When gaseous GeCpCl3 (name: trichloro(cyclopentadienyl)germane) is calculated with ωB97M-V without VV10//ωB97X-D3(BJ) (remark: not checked against measurements), the mean static electronic polarizability is 18.7 Å³. We ran ωB97M-V without VV10//ωB97X-D3(BJ) on gaseous Si(vinyl)F (name: fluoro(vinyl)silicon) (remark: not checked against measurements) and found that its mean static electronic polarizability is 8.38 Å³. We ran ωB97M-V without VV10//ωB97X-D3(BJ) on gaseous Ru(CO)2(NH3) (name: amminedicarbonylruthenium) (remark: not checked against measurements) and found that its mean static electronic polarizability is 12.9 Å³. When gaseous La(SH)3 (name: tris(sulfanyl)lanthanum) is calculated with ωB97M-V without VV10//ωB97X-D3(BJ) (remark: not checked against measurements), the mean static electronic polarizability is 17.8 Å³.